Formula & Symmetry & Functional & Electronic density of states N(EF) with SO coupling [per eV per atom] \\
\hline
Ge2IrTe2Se2 & C2/m, No. 12 & r2SCAN+rVV10 & 0.33 \\